Calculated properties

1. Ge2Si≡Si• center near the interface of HfO₂/SiO₂ with Si₀.₇₅Ge₀.₂₅(001) coherently strained to Si, 0.6 Å into the Si0.75Ge0.25 from interface 4, the lower (001) face of Si0.75Ge0.25 against SiO2, total charge 0, reaction: Si• + H2 → Si-H + H: RPBE (remark: one path at one site in one model; the released atom ends up bonded, not free; an end point may not be fully relaxed; the same calculation in HSE06 missed its lab check) energy change from the isolated neutral dangling bond and gaseous H₂ to the initial state 0.62 eV, apparent activation energy relative to the separated neutral dangling bond and gas-phase H₂ 1.70 eV, ΔE of reaction, isolated reactants to isolated products 1.49 eV
2. the gas-phase dissociative ionization e⁻ + SbO2F → SbOF⁺ + O + 2 e⁻: PBE0-D3(BJ)//ωB97X-D3(BJ) (remark: not checked against measurements) thermodynamic threshold energy at 0 K 12.21 eV
3. amorphous In-Ga-Zn oxide (In:Ga:Zn = 1:3:6), O atom (bonded to 1 Ga and 3 Zn; 3.32 Å from the defect) at an O vacancy holding two H (charge 0; as two H on metals; the missing O was bonded to 1 Ga and 3 Zn; nearest metals Ga at 1.9 Å, Zn at 2.0 Å, Zn at 2.0 Å, Zn at 2.3 Å and Ga at 3.4 Å): LAK on r²SCAN geometries (remark: such values missed their lab check; a learned potential made the glass) NQCC C_Q for ¹⁷O -2.66 MHz
4. gas-phase ion-pair formation e⁻ + AlH3(NEtMe2) → AlH3⁻ + NEtMe2⁺ + e⁻: PBE0-D3(BJ)//ωB97X-D3(BJ) (remark: not checked against measurements) thermodynamic threshold energy at 0 K 8.29 eV
5. reaction Me-amd* → CH3NC(CH2)NCH3* + H* on Si-terminated IrSi(011) (axes b < a < c), Me-amd: N,N'-dimethylacetamidinate: harmonic transition-state theory on r²SCAN+rVV10//rev-vdW-DF2 (remark: the same calculation in rev-vdW-DF2 missed its lab check on barriers) log10 of the forward rate constant in s⁻¹ at 200 °C 1.2, log10 of the forward rate constant in s⁻¹ at 300 °C 3.2, log10 of the forward rate constant in s⁻¹ at 400 °C 4.6, log10 kb (s⁻¹ per site, unit coverages) at 300 °C 7.2
6. threefold-coordinated Ge atom bonded to two Ge and one O, close to the GeO₂/Ge(001) interface, 0.9 Å into the Ge from interface 1, total charge 0, reaction: Ge-H + H′2 → Ge-H′ + HH′: RPBE + transition-state theory with a kT/h prefactor (remark: one path at one site in one model; an end point may not be fully relaxed; more than one step, with one saddle converged; not checked against measurements) log10(k_forward [s⁻¹]), ZPE included, at 125 °C -15.4, log10(k_forward [s⁻¹]), ZPE included, at 400 °C -3.6
7. pair of neutral O and Te atoms in vacuum, lowest state found, referenced to the free atoms: scalar-relativistic r²SCAN (remark: not checked against measurements) interatomic potential energy U(r) at r = 0.2 Å 7700.3 eV, interatomic potential energy U(r) at r = 0.25 Å 4747.5 eV, interatomic potential energy U(r) at r = 0.3 Å 3122.8 eV, interatomic potential energy U(r) at r = 0.35 Å 2174.6 eV, interatomic potential energy U(r) at r = 0.4 Å 1570.6 eV, interatomic potential energy U(r) at r = 0.45 Å 1148.6 eV
8. gaseous NbI4, 10 Pa in 100 Pa of N2: unimolecular rate theory on r²SCAN-D4//PBE0-D3(BJ) (remark: the same calculation in ωB97M-V missed its lab check on main-group rates) log10 of the upper limit to the total single-step unimolecular decomposition rate in s⁻¹ at 100 °C -21.9, log10 of the upper limit to the total single-step unimolecular decomposition rate in s⁻¹ at 200 °C -14.2, log10 of the upper limit to the total single-step unimolecular decomposition rate in s⁻¹ at 300 °C -9.4, log10 of the upper limit to the total single-step unimolecular decomposition rate in s⁻¹ at 400 °C -6.2, temperature at which the upper bound on the total single-step unimolecular decomposition rate constant reaches 0.01 s⁻¹ 605 °C